DFT results

α-cristobalite SiO2(101) at a single-silanol coverage of 4.9 groups/nm², etch step (*CH2)SiF2(CH3) + HF(g) + NH3(g) → *CH3 + NH3(g) + SiF3(CH3)(g) (HF breaking the last Si-C back bond, with NH3 as the proton's relay), 1.63 nm² slab model by r2SCAN+rVV10 => highest occupied level of the slab (before the step, relative to vacuum) -8.05 eV, lowest unoccupied level of the slab (before the step, relative to vacuum) -1.51 eV, highest occupied level of the slab (after the step, with any gaseous product gone, relative to vacuum) -7.99 eV, lowest unoccupied level of the slab (after the step, with any gaseous product gone, relative to vacuum) -1.36 eV
gas-phase reaction SiH4 + HCl → SiH3Cl + H2 by CCSD(T)//ωB97X-D3(BJ) (remark: the same calculation in ωB97M-V missed its lab check on activation energies) => activation enthalpy at 298 K (from separated reactants, singlet path) 164.8 kJ/mol
fluorinated β-Ga2O3(010), with 11.6 F per nm², reaction Ga(OCH3)* + 2 F* → Ga vacancy + GaF2(OCH3)(g) at a top Ga atom (originally bonded to 3 F and 2 O), 1.37 nm² cell by rev-vdW-DF2//r2SCAN+rVV10 (remark: not checked against measurements; the surface is metastable, as it has a lower form) => desorption energy of the etch product 4.39 eV
gas-phase reaction NbCl4(SMe) → NbCl4 + SMe by a collision-limit estimate on PBE0-D3(BJ) (remark: not checked against measurements) => log10 of an upper bound on the high-pressure rate constant in s⁻¹ (200 °C) -3.1, log10 of an upper bound on the high-pressure rate constant in s⁻¹ (300 °C) 0.7, log10 of an upper bound on the high-pressure rate constant in s⁻¹ (400 °C) 3.3
amorphous In-Ga-Zn oxide (In:Ga:Zn = 1:2:1), Ga atom (neighbours O at 1.83, 1.83 and 1.85 Å; H at 1.64 Å; nearest metal In at 3.09 Å; 1.64 Å from the defect) at an O vacancy holding one H (charge +1; as H on metal; the missing O was bonded to 1 In, 1 Ga and 1 Zn; nearest metals Ga at 1.7 Å, Zn at 1.9 Å, In at 2.9 Å, Zn at 3.5 Å and Ga at 3.5 Å) by DFT (r2SCAN) (remark: such values missed their lab check; a learned potential made the glass; includes a lasting rearrangement of the glass) => quadrupole coupling C_Q of ⁷¹Ga 3.8 MHz, field-gradient asymmetry η 0.53
the second transition state in the aqueous cleavage of the Ge-O bond of Ge(OH)3-OH by F⁻, 3 further explicit waters, etchant at 1 mol/L, associative path; at this point: 2 H transfers by B3LYP-D4/C-PCM => Ge-O distance (bond to the leaving group) 1.987 Å, magnitude of the imaginary frequency 918 cm-1
gas-phase reaction PH2(OiPr) → PH3 + Me2CO by CCSD(T)//PBE0-D3(BJ) (remark: not checked against measurements) => activation enthalpy at 298 K (one step) 311.4 kJ/mol
SiHCl* → SiH* + Cl* on the Si-terminated Mo3Si(110) surface by harmonic transition-state theory on RPBE//rev-vdW-DF2 => log10 of the forward rate constant in s⁻¹ (200 °C) 6.1, log10 of the forward rate constant in s⁻¹ (300 °C) 7.3, log10 of the forward rate constant in s⁻¹ (400 °C) 8.1, log10 of the backward rate constant in s⁻¹ (300 °C, per site at unit coverages) 9.1
In-Ga-Zn oxide (amorphous, 3:1:1 metal atomic ratio), O atom (bonded to 2 In and 1 Zn; 3.92 Å from the defect) at an O vacancy holding one H (charge -1; as H on metal; the missing O was bonded to 2 In and 1 Zn; nearest metals Ga at 1.1 Å, Zn at 1.8 Å, Zn at 2.0 Å, In at 3.3 Å and Zn at 3.4 Å) by DFT (r2SCAN) (remark: not checked against measurements; a learned potential made the glass; it may ionize in a larger cell; metals trap two of the electrons, and in HSE06 such forms are almost never as stable as charge +1; without the cell's charged background, about 0.2 eV higher per unit of positive charge; with the core hole its sign may differ) => initial-state O 1s binding-energy shift (relative to its element's mean in the defect-free film) -0.30 eV, initial-state O 1s binding-energy shift (relative to the same atom without the defect) 0.08 eV
a 6-atom Sn cluster on bare cubic TaN(100), distorted, lowest form found, unreacted with the surface by DFT-PBEsol (remark: the same calculation in r2SCAN+rVV10 missed its lab check; the program warned about an electronic state; a soft, vacancy-free slab, unlike the real crystal) => binding energy per atom against free atoms (positive if bound) 3.64 eV
amorphous Al2O3 surface with OH at an areal density of 7.2 nm⁻², C atom (bonded to 3 H and Si; one of 3 alike) of intact adsorbed SiMe3(OEt), adsorbate coverage of 0.90 per nm² by r2SCAN+rVV10 (remark: one small patch, and a learned potential made the glass; the surface is metastable, as it has a lower form) => bond length C-H 1.09 Å, bond length C-Si 1.86 Å, height above the adsorbate-free surface's top heavy atom 2.1 Å
a polycrystalline fcc Au interconnect line with a 1 nm nonconducting liner, trench twice as deep as wide, 295 K, diffuse walls, no grain boundaries by r2SCAN + a Boltzmann-Landauer line model (remark: not checked against measurements; some of the line model's inputs missed their lab checks; the functionals differ widely on the bulk resistivity) => resistance per length (12 nm wide trench) 376 Ω/μm
polar Pca2₁ HfO2 containing Ba on 3.12% of cation sites together with compensating O-site vacancies on 1.56% of O sites, (001) thin film, in-plane biaxial strain -3%, one Hf31BaO63 quasirandom supercell, homogeneous ferroelectric switching along the Pbcm path in which O²⁻ penetrates the cation planes by DFT-PBEsol (remark: not checked against measurements) => switching barrier 117.3 meV per formula unit, energy of the reversed state relative to the start, with the dopants left in place -0.1 meV per formula unit, spontaneous polarization (half the charge switched along c) 62.8 μC/cm²
amorphous oxide of In and Zn in the atomic ratio 2:1, Zn atom (bonded to 4 O; 2.60 Å from the defect) at interstitial H (charge -1; as a hydroxyl; nearest metals Zn at 2.6 Å, In at 2.7 Å, In at 2.8 Å, Zn at 2.9 Å and In at 3.1 Å) by DFT (r2SCAN) (remark: such values missed their lab check; a learned potential made the glass; it may ionize in a larger cell; metals trap two of the electrons, and in HSE06 such forms are almost never as stable as charge +1) => quadrupole coupling C_Q of ⁶⁷Zn 31.0 MHz, field-gradient asymmetry η 0.87
O vacancy with 2 N in place of 2 O beside it near the interface of amorphous HfO2 on amorphous In2O3, d_int = 1.3 Å (in a-In2O3, from interface #1) by DFT (r2SCAN) (remark: one site in one model; one charge is only metastable; the glass itself may hold the carrier; a nearby site is lower; a lower state of another sort isn't counted; the same calculation in HSE06 missed its lab check) => transition level above valence band of amorphous In2O3 (+3/+2) -0.42 eV
ion-pair production in the gas phase (e + FeBr2(CO)2 → CO⁺ + FeBr2(CO)⁻ + e) by ωB97M-V//ωB97X-D3(BJ) (remark: not checked against measurements) => thermochemical threshold energy at 0 K 12.27 eV
β-Si3N4(0001) with 6.0 surface NH2 and 6.0 surface NH species per square nanometre, reaction N-H* + Ir(acac)3 → N-Ir(acac)2* + Hacac (first ligand exchange), lateral cell area of 1.50 nm² by r2SCAN+rVV10 (remark: not checked against measurements; a structure isn't fully relaxed) => adsorption energy before reaction (negative if bound) -0.94 eV, reaction energy (from the separated reactants to the separated products) 1.02 eV, reaction energy (from the separated reactants to the separated products, at the best site found) 0.91 eV, reaction energy (from the separated reactants to the adsorbed products, before desorption) 0.10 eV
SiHI* → SiH* + I* on Si-terminated TiSi(210) (b < c < a) by harmonic transition-state theory on RPBE//rev-vdW-DF2 (remark: the saddle has no imaginary mode on a rigid slab) => log10 of the forward rate constant in s⁻¹ (200 °C) 10.2, log10 of the forward rate constant in s⁻¹ (300 °C) 10.6, log10 of the forward rate constant in s⁻¹ (400 °C) 10.9, log10 of the backward rate constant in s⁻¹ (300 °C, per site at unit coverages) 11.8
abstraction SiHCl3(g) + H(g) → SiCl3(g) + H2(g) by ωB97M-V//ωB97X-D3(BJ) (remark: this method missed its lab check on activation energies) => activation enthalpy at 298 K (from separated reactants, doublet path) 14.4 kJ/mol
bare AlN(10-10) surface, C atom (in C3H9Si; bonded to 3 H and Si, and to Al of the surface) of reacted SiMe3Cl (split into C3H9Si (on Al and N) and Cl (on Al)), adsorbate coverage of 1.08 per nm² by PBEsol ΔSCF on r2SCAN+rVV10 geometries (remark: not checked against measurements; other products may be lower) => core-level C 1s binding-energy shift (relative to C bonded to 3 H and Si in gaseous SiMe3Cl) -0.43 eV
TiO2 with a rutile-type crystal structure, (101) film at +1% biaxial strain, space group P1, the ideal rutile cell's axes by PBEsol on r2SCAN+rVV10 geometries (remark: not checked against measurements; its symmetry isn't settled) => mean Born effective charge of Ti along a 6.10 e, mean Born effective charge of Ti along b 6.14 e, mean Born effective charge of Ti along c 7.64 e, mean Born effective charge of O along a -3.05 e, mean Born effective charge of O along b -3.07 e, mean Born effective charge of O along c -3.82 e
hydroxylated m-ZrO2(001) at a bridging OH coverage of 7.5 nm⁻², surface Zr atom (bonded to 6 O, and to O of the adsorbate; 1.1 Å below the adsorbate-free surface's top heavy atom) beside the adsorbed product of the step O-H* + MoO2Cl2 → O-MoO2Cl* + HCl, adsorbate coverage of 0.93 per nm² by PBEsol ΔSCF on r2SCAN+rVV10 geometries (remark: its lab check passed, but had no case like this; the product may have lower forms; less sure for a transition metal in a compound) => core-level Zr 3d5/2 binding-energy shift (relative to the substrate's own line) -0.11 eV
glassy InGaZnO4, Ga atom (bonded to 4 O; 3.40 Å from the defect) at interstitial H (charge -1; as H on metal; nearest metals Ga at 1.7 Å, Zn at 1.7 Å, Ga at 3.0 Å, In at 3.3 Å and Ga at 3.4 Å) by DFT (r2SCAN) (remark: such values missed their lab check; a learned potential made the glass; the structure isn't a minimum in HSE06; usually not the lowest form at this charge; the sign means little, as η is near 1) => quadrupole coupling C_Q of ⁷¹Ga 16.9 MHz, field-gradient asymmetry η 0.95
surface reaction SiH3CH2CHCH2* → SiH2CH2CHCH2* + H* on the Si-terminated MnP-type RhSi(011) surface (axes b < a < c) by r2SCAN+rVV10//rev-vdW-DF2 (remark: not checked against measurements) => reaction energy (each species adsorbed separately) -1.34 eV
uncovered (110) face of tungsten, N atom (in C4H12N2Sn; bonded to 2 C and Sn, and to W of the surface) of reacted Sn(NMe2)4 (split into C4H12N2Sn (on W) and 2 × C2H6N (on W)), adsorbate coverage of 0.88 per nm² by PBEsol ΔSCF on r2SCAN+rVV10 geometries (remark: not checked against measurements; other products may be lower) => core-level N 1s binding-energy shift (relative to N bonded to 2 C and Sn in gaseous Sn(NMe2)4, after adding the adsorbate-free surface's work function) 0.05 eV
CO adsorbed on Rh(111) already carrying 9.9 AlCl adsorbates per square nanometre, lateral cell area: 1.01 nm² by r2SCAN+rVV10//rev-vdW-DF2 (remark: the same calculation in rev-vdW-DF2 missed its lab check on clean surfaces; the layer rearranges into a higher form than its reference, and a lower one may exist; an adsorbed state may be short-lived; the slab's lower magnetic state isn't used) => adsorption energy (negative if bound) -0.68 eV, change in adsorption energy from the clean surface (positive if weaker) 1.62 eV
acid dissociation [Fe(C6H5O7)(H2O)3] ⇌ [Fe(C6H5O7)(OH)(H2O)2]⁻ + H⁺ in water, ligand, in any protonation state: citrate by PBE0-D3(BJ)/SMD//B3LYP-D4 with no outer waters and a literature proton hydration energy (remark: the same calculation in ωB97M-V/SMD missed its lab check; the method's mean absolute error on like measurements is 4.1 log units) => pKa at 25 °C 5.3
gaseous SnHF, name: fluorohydridotin by ωB97M-V//ωB97X-D3(BJ) => ground-state spin multiplicity 1
CH2NH2 adsorbed on Mo/Si-terminated tetragonal MoSi2(110) by optB88-vdW//rev-vdW-DF2 (remark: the same calculation in rev-vdW-DF2 missed its lab check) => formation energy (against CH4(g), NH3(g) and H2(g)) 0.36 eV
clean GaN (10-10) facet, reaction Zn (adatom) + Ga (top layer) → Zn (top layer) + Ga (adatom) (an adatom's exchange into the top layer), lateral cell area of 1.32 nm² by RPBE//r2SCAN+rVV10 (remark: not checked against measurements) => activation barrier 1.22 eV, reverse barrier 1.37 eV
RuAl (space group Pm-3m), vacancy-mediated migration of zinc, substituting for Ru, as a complex with a vacant Ru site by optB86b-vdW on r2SCAN geometries (remark: not checked against measurements) => solute-vacancy binding energy (positive if they attract) 0.24 eV
Pt(111)/wz-Al0.67Sc0.33N(0001)/Pt(111) heterostructure under short-circuit conditions, t_FE = 10 cation layers, ordered alloy (minority-cation zigzag chains), Pt (fcc) strained to the FE, abrupt interfaces, single domain by PBEsol with a finer k-mesh on r2SCAN+rVV10 geometries (remark: the same calculation in HSE06 missed its lab check) => electron barrier (interface that the polarization points away from) 1.55 eV, electron barrier (interface that the polarization points toward) 1.85 eV, hole barrier (interface that the polarization points away from) 1.29 eV, hole barrier (interface that the polarization points toward) 0.99 eV